DFT results

formula & space group & case & method & remark & result \\
\hline
Ru2BiO6 & P-31m, no. 162 & +2% biaxial strain in the (0001) plane & OFR2 & doubtful: the average over energy may be far from the value at the Fermi level itself, and can even change the other way & electronic DOS in a window of about ±0.2 eV centered on the Fermi energy 0.764 states/eV per atom \\
sodium pyrosilicate & P2/c, no. 13 & - & DD-r2SCANH & - & calculated bandgap 7.44 eV \\
Cu3AgAl3 & P1, no. 1 & P1 order with 42% unlike pairs & GGA-PBEsol & - & formation enthalpy -0.10 eV/atom \\
Hf2CS MAX phase & - & - & WC & - & calculated bandgap 0.00 eV \\